First-principles data

## InGaZnO4 (amorphous, quench rate = 270 K/ps), In atom (bonded to 6 O at 2.11 to 2.41 Å), defect-free, melt-quenched sample 7
HSE06 on r2SCAN geometries results
remark: such values missed their lab check, which had only other elements; a learned potential made the glass; the sign means little, as η is near 1
quadrupole coupling C_Q of ¹¹⁵In: 178 MHz

## a-SiO2, reaction Si-O + H2O → Si-OH + H-O of one molecule with one Si-O bond, one bond chosen for product stability, 1.65 Å long, coordination 4 O at the attacked Si and 2 Si at the leaving O, angle at that O 157°
transition-state theory on r2SCAN+rVV10 results
remark: not checked against measurements; a learned potential made the glass; no tunnelling or back reaction
log10 of the prefactor in s⁻¹ (including the zero-point term, 900 °C): 13.4

## amorphous In-Zn oxide (In:Zn = 5:1), In atom (bonded to 6 O; 3.23 Å from the defect) at interstitial H (charge +1; as a hydroxyl; nearest metals In at 2.6 Å, In at 2.7 Å, In at 2.9 Å, In at 3.0 Å and In at 3.2 Å)
DFT-r2SCAN results
remark: such values missed their lab check, which had only other elements; a learned potential made the glass; the sign means little, as η is near 1
quadrupole coupling C_Q of ¹¹⁵In: 182 MHz
field-gradient asymmetry η: 0.92

## bare Ru(0001), reaction [C5H9O2]* + Hf(NMe2)4 → NMe2* + [C5H9O2]Hf(NMe2)3* (Hf(NMe2)4 = tetrakis(dimethylamido)hafnium) at a full inhibitor layer of pivalic acid (bound by tBuCOOH → C5H9O2* + ½ H2; 3.8 per nm²), 1.57 nm² cell
optB88-vdW//r2SCAN+rVV10 results
remark: not checked against measurements
transition-state energy (relative to the separated reactants): 1.69 eV
activation barrier (from the adsorbed state): 2.57 eV

## gas-phase reaction Ti(NMe2)2(OiPr)2 → Ti(NMe2)2(OiPr) + OiPr
CCSD(T)//PBE0-D3(BJ) results
remark: not checked against measurements
bond dissociation enthalpy at 298 K: 451.1 kJ/mol

## Cl/Si(100)-(2×1) (1 ML, one Cl per dimer atom), C atom (in C2H5; bonded to 3 H and C) of reacted GaEt3 (split into C4H10ClGa (with Cl from the slab, with no bond to the surface) and C2H5 (on Si)), coverage 0.85 × 10¹⁴ cm⁻²
HSE06 ΔSCF on r2SCAN+rVV10 geometries results
remark: not checked against measurements; other products may be lower
core-level C 1s binding-energy shift (relative to C bonded to 3 H and C in gaseous GaEt3): -0.69 eV